Crystal  Symmetry  Case  Theory  Remark  Result  experiment
Ga2YLaO6  R32, rhombohedral  -  SevenNet-0 (machine-learned potential)  -  volume 11.8 Å³/atom  -
TiNi6SiGe3  P-6m2, hexagonal  -  DFT (LDA)  doubtful: it includes the strain energy of another functional's geometry  formation energy -0.51 eV/atom  -
CuPt-ordered GaInSb2  R3m, rhombohedral  (11-20) face, 4.5 Å film  DFT (LDA)  -  calculated smallest direct gap 1.295 eV  bulk Ga0.5In0.5Sb (alloy, F-43m): band gap = 0.34 eV
beta-SbO2  C2/c  (001) surface, 6.5 Å film  DFT-r2SCAN  -  work function 5.10 eV  -